Computed values

When rhombohedral Rb3Ac3ThSe8 (space group R-3m) is calculated with r2SCAN+rVV10, the first-neighbor distance r(Th–Se) is 2.94 Å, the first-neighbor distance r(Ac–Se) is 3.10 Å and the first-neighbor distance r(Rb–Se) is 3.48 Å.
When monoclinic CdGaIBr4 (space group C2/m) is calculated with r2SCAN+rVV10, the first-neighbor distance r(Ga–Br) is 2.27 Å, the first-neighbor distance r(Cd–Br) is 2.65 Å and the first-neighbor distance r(Cd–I) is 2.77 Å.
We ran r2SCAN+rVV10 on tetragonal Fr2HgPdCl6 (space group I4/mmm) and found that its first-neighbor distance r(Pd–Cl) is 2.33 Å, its first-neighbor distance r(Hg–Cl) is 2.35 Å and its first-neighbor distance r(Fr–Cl) is 3.73 Å.
When triclinic NbBr3 (space group P-1) is calculated with r2SCAN+rVV10, the first-neighbor distance r(Nb–Br) is 2.54 Å.
When Cs4PuO5 (space group I4) is calculated with r2SCAN+rVV10, the first-neighbor distance r(Pu–O) is 1.99 Å and the first-neighbor distance r(Cs–O) is 2.88 Å.
We ran DFT-r2SCAN on Y2RuPt3Ga4 (space group P-4m2) and found that its first-neighbor distance r(Pt–Ga) is 2.44 Å, its first-neighbor distance r(Ru–Ga) is 2.48 Å and its first-neighbor distance r(Y–Ru) is 3.20 Å.
We ran DFT-r2SCAN on orthorhombic EuIrIn4 (space group Cmcm) and found that its first-neighbor distance r(Ir–In) is 2.66 Å, its distance between nearest indium atoms is 2.99 Å and its first-neighbor distance r(Eu–In) is 3.31 Å.
When orthorhombic C4H6ClNO6S2 (space group P2_12_12_1) is calculated with r2SCAN+rVV10, the first-neighbor distance r(C–H) is 1.09 Å, the first-neighbor distance r(C–O) is 1.19 Å, the first-neighbor distance r(C–N) is 1.40 Å, the first-neighbor distance r(O–S) is 1.43 Å and the first-neighbor distance r(C–Cl) is 1.75 Å.
When triclinic NbSe2Br2 (space group P-1) is calculated with r2SCAN+rVV10, the distance between nearest selenium atoms is 2.28 Å, the first-neighbor distance r(Nb–Se) is 2.61 Å and the first-neighbor distance r(Nb–Br) is 2.76 Å.
We ran r2SCAN+rVV10 on monoclinic Ba6SeS3Cl2 (space group C2/m) and found that its first-neighbor distance r(Ba–S) is 3.12 Å, its first-neighbor distance r(Ba–Se) is 3.23 Å and its first-neighbor distance r(Ba–Cl) is 3.26 Å.
When monoclinic Rb2TlPuCl6 (space group P2_1/c) is calculated with r2SCAN+U, the first-neighbor distance r(Pu–Cl) is 2.72 Å, the first-neighbor distance r(Tl–Cl) is 3.15 Å and the first-neighbor distance r(Rb–Cl) is 3.28 Å.
We ran r2SCAN+U on trigonal AcCoIrO6 (space group P312) and found that its first-neighbor distance r(Co–O) is 1.90 Å, its first-neighbor distance r(Ir–O) is 1.93 Å and its first-neighbor distance r(Ac–O) is 2.51 Å.
When hexagonal Nd5CuBi3 (space group P6_3/mcm) is calculated with r2SCAN+rVV10, the first-neighbor distance r(Nd–Cu) is 2.94 Å, the first-neighbor distance r(Nd–Bi) is 3.24 Å and the distance between nearest neodymium atoms is 3.26 Å.
We ran DFT-r2SCAN on orthorhombic LaBTeO5 (space group Pbca) and found that its first-neighbor distance r(B–O) is 1.36 Å, its first-neighbor distance r(Te–O) is 1.87 Å and its first-neighbor distance r(La–O) is 2.46 Å.
We ran DFT-r2SCAN on Y12Ni6Ga (space group Im-3) and found that its distance between nearest nickel atoms is 2.35 Å, its first-neighbor distance r(Y–Ni) is 2.67 Å and its first-neighbor distance r(Y–Ga) is 3.44 Å.
We ran DFT-r2SCAN on half-Heusler TiNiPb and found that its first-neighbor distance r(Ni–Pb) is 2.60 Å and its first-neighbor distance r(Ti–Ni) is 2.60 Å.
We ran r2SCAN+rVV10 on tetragonal Cs2TlVSe4 (space group I-42m) and found that its first-neighbor distance r(V–Se) is 2.29 Å, its first-neighbor distance r(Tl–Se) is 3.05 Å and its first-neighbor distance r(Cs–Se) is 3.51 Å.
When triclinic Sr8In3 (space group P-1) is calculated with DFT-r2SCAN, the first-neighbor distance r(Sr–In) is 3.38 Å.
We ran r2SCAN+rVV10 on orthorhombic La8S11 (space group Cmcm) and found that its first-neighbor distance r(La–S) is 2.81 Å.
When YAgO2 (space group P63/mmc) is calculated with DFT-r2SCAN, the first-neighbor distance r(Ag–O) is 2.06 Å and the first-neighbor distance r(Y–O) is 2.28 Å.
When tetragonal Ca2Zn4In3Ga (space group P-4m2) is calculated with DFT-r2SCAN, the first-neighbor distance r(Zn–In) is 2.61 Å, the first-neighbor distance r(Zn–Ga) is 2.68 Å and the first-neighbor distance r(Ca–Zn) is 3.28 Å.
We ran r2SCAN+rVV10 on triclinic C18H16BrFO2 (space group P1) and found that its first-neighbor distance r(C–H) is 1.08 Å, its first-neighbor distance r(C–O) is 1.21 Å, its distance between nearest carbon atoms is 1.39 Å, its first-neighbor distance r(C–F) is 1.41 Å and its first-neighbor distance r(C–Br) is 1.90 Å.
We ran DFT-r2SCAN on cubic Mo2Cu3Ga8 (space group I-43d) and found that its first-neighbor distance r(Cu–Ga) is 2.55 Å and its first-neighbor distance r(Mo–Ga) is 2.56 Å.
We ran DFT-r2SCAN on orthorhombic Gd3NSe3 (space group Pnma) and found that its first-neighbor distance r(Gd–N) is 2.19 Å and its first-neighbor distance r(Gd–Se) is 2.85 Å.